## indium gallium aluminum nitride (In3GaAl2N6) in C2, no. 5
HSEsol results
computed smallest direct gap: 2.155 eV

## Br1 H1 I1 Y1 in P6_3mc, no. 186, isolated sheet, 2 layers
HISS results
computed smallest direct gap: 4.691 eV

## Pd2 Pt1 Se3 Te3 in R3, no. 146, isolated sheet, 1 layer
rVV10 results
computed smallest direct gap: 0.524 eV

## rubidium silver niobium sulfide (Rb2AgNbS4) in Fddd, no. 70
DFT-HSE06 results
computed smallest direct gap: 3.218 eV

## tetragonal BiOBr in P4/nmm, sheet, 3 layers
HSE06+D3 results
computed smallest direct gap: 3.651 eV
measured: bulk BiOBr (P4/nmm): smallest direct gap = 3.0 eV (293 K, optical absorption)

## silver aluminum selenide (AgAlSe2) in P3m1, no. 156, (11-20) surface, 5.6 Å film
DFT-HSE06 results
computed smallest direct gap: 2.500 eV
measured: bulk AgAlSe2 (chalcopyrite, I-42d): band gap = 2.55 eV

## cesium ozonide (CsO3) in P2_1/c, no. 14, (0 0 1) surface, 7.7 Å film
DFT-HSE06 results
computed smallest direct gap: 1.279 eV

## Cl1 Cs5 F4(1 0 0) surface in C2/m, no. 12, 12.5 Å film
HISS results
computed smallest direct gap: 5.445 eV